{"formula": "Ba2SeCl2", "sg": "P-3m1, #164", "xc": "r2SCAN+rVV10", "net magnetization [μB/atom]": 0.00}
{"formula": "PtBe5", "sg": "F-43m", "xc": "DFT (r2SCAN)", "net magnetization [μB/atom]": 0.00}
{"formula": "GaSiS", "sg": "R-3m, #166", "xc": "DFT (r2SCAN)", "net magnetization [μB/atom]": 0.00}
{"formula": "HgSr2Na2", "sg": "P4/mmm, #123", "xc": "DFT-PBEsol", "net magnetization [μB/atom]": 0.00}
{"formula": "RhZr2H2", "sg": "I4/mmm, #139", "xc": "DFT (r2SCAN)", "net magnetization [μB/atom]": 0.00}
{"formula": "YKGe4", "sg": "R-3m, #166", "xc": "DFT (r2SCAN)", "net magnetization [μB/atom]": 0.00}
{"formula": "ThOCl2", "sg": "P21/m, #11", "xc": "r2SCAN+rVV10", "net magnetization [μB/atom]": 0.00}
{"formula": "Tl2AuPd3Se", "sg": "P4/nmm, #129", "xc": "r2SCAN+rVV10", "net magnetization [μB/atom]": 0.00}
{"formula": "Ti3O", "sg": "R-3c, #167", "xc": "DFT (r2SCAN)", "net magnetization [μB/atom]": 0.00}
{"formula": "SbO2F", "sg": "C2/c, #15", "xc": "r2SCAN+D4", "net magnetization [μB/atom]": 0.00}
{"formula": "LiH3As2O7", "sg": "C2/m, #12", "xc": "DFT (r2SCAN)", "net magnetization [μB/atom]": 0.00}
{"formula": "SrPd2H2", "sg": "I-4m2", "xc": "DFT-PBEsol", "net magnetization [μB/atom]": 0.00}
{"formula": "Tl3Sc5", "sg": "I4/mcm, #140", "xc": "DFT (r2SCAN)", "net magnetization [μB/atom]": 0.04}
{"formula": "CsScO2", "sg": "R3m", "xc": "DFT (r2SCAN)", "net magnetization [μB/atom]": 0.00}
{"formula": "Ho2O2Te", "sg": "I4/mmm, #139", "xc": "DFT (r2SCAN)", "remark": "4f moments left out", "net magnetization [μB/atom]": 0.00}
{"formula": "NaLaO3H2", "sg": "P-1, #2", "xc": "hybrid DFT (HSE06)", "net magnetization [μB/atom]": 0.00}
{"formula": "Bi2Pt2PdTe2", "sg": "R3m, #160", "xc": "r2SCAN+rVV10", "net magnetization [μB/atom]": 0.00}
{"formula": "MoSc2O6", "sg": "P321, #150", "xc": "r2SCAN+U", "net magnetization [μB/atom]": 0.00}
{"formula": "Ca2As", "sg": "I4/mmm, #139", "xc": "DFT-PBE", "net magnetization [μB/atom]": 0.00}
{"formula": "AgAsOF4", "sg": "I-4, #82", "xc": "r2SCAN+rVV10", "net magnetization [μB/atom]": 0.00}
{"formula": "ZnLi4TeO6", "sg": "C2, #5", "xc": "DFT (r2SCAN)", "net magnetization [μB/atom]": 0.00}
{"formula": "Pb2LiNaTe3", "sg": "R3m, #160", "xc": "DFT (r2SCAN)", "net magnetization [μB/atom]": 0.00}
{"formula": "HfKSeS", "sg": "P21/m, #11", "xc": "r2SCAN+rVV10", "net magnetization [μB/atom]": 0.00}
{"formula": "Pb2InSnTe4", "sg": "R-3m", "xc": "DFT-PBE", "net magnetization [μB/atom]": 0.00}
{"formula": "Mg2YCa", "sg": "Fm-3m, #225", "xc": "DFT (r2SCAN)", "net magnetization [μB/atom]": 0.00}
{"formula": "YKO2", "sg": "P63/mmc, #194", "xc": "hybrid DFT (HSE06)", "net magnetization [μB/atom]": 0.00}
{"formula": "AlGaN2H4", "sg": "P3m1, #156", "xc": "r2SCAN+D4", "net magnetization [μB/atom]": 0.00}
{"formula": "BaLi3", "sg": "P-3m1, #164", "xc": "DFT (r2SCAN)", "remark": "the magnetic order is undecided", "net magnetization [μB/atom]": 0.10}
{"formula": "CsH", "sg": "Pm-3m, #221", "xc": "r2SCAN+rVV10", "net magnetization [μB/atom]": 0.00}
{"formula": "Bi4Ni3Se3", "sg": "R-3m", "xc": "DFT (r2SCAN)", "net magnetization [μB/atom]": 0.00}
{"formula": "NiTi2N", "sg": "Cmcm, #63", "xc": "DFT (r2SCAN)", "net magnetization [μB/atom]": 0.00}
{"formula": "Mo2AlTlO8", "sg": "P-3m1, #164", "xc": "DFT-PBEsol", "net magnetization [μB/atom]": 0.00}